{"compound": "vacuum-separated HfO₂ (001) slab containing 8 cation planes and constructed from the non-centrosymmetric orthorhombic structure (space group Pca2_1)", "system": "[001] polar axis, two-sided H₂O adsorption, 2 per side per 26 Å² cell, sides defined by the as-cut polarization", "method": "r²SCAN+rVV10", "remark": "not checked against measurements; the film left that phase as it relaxed, and what it became depends on the search", "effective CN in cation plane 1, counted from the surface toward which the polarization points": 6.7, "effective CN in cation plane 2, counted from the surface toward which the polarization points": 6.7, "effective CN in cation plane 3, counted from the surface toward which the polarization points": 6.7, "effective CN in cation plane 4, counted from the surface toward which the polarization points": 6.8, "effective CN in cation plane 5, counted from the surface toward which the polarization points": 6.8, "effective CN in cation plane 6, counted from the surface toward which the polarization points": 6.8}
{"compound": "vacuum-separated ZrO₂ (111) slab containing 8 cation planes and constructed from the non-centrosymmetric orthorhombic structure (space group Pca2_1)", "system": "c as the polar axis, uptake of 4 H₂O per surface plus transfer of 1 H⁺ from the positive to the negative surface, cell area 46 Å²", "method": "r²SCAN+rVV10", "remark": "not checked against measurements", "effective CN in cation plane 1, counted from the surface toward which the polarization points": 6.9, "effective CN in cation plane 2, counted from the surface toward which the polarization points": 6.7, "effective CN in cation plane 3, counted from the surface toward which the polarization points": 6.8, "effective CN in cation plane 4, counted from the surface toward which the polarization points": 6.8, "effective CN in cation plane 5, counted from the surface toward which the polarization points": 6.8, "effective CN in cation plane 6, counted from the surface toward which the polarization points": 6.8}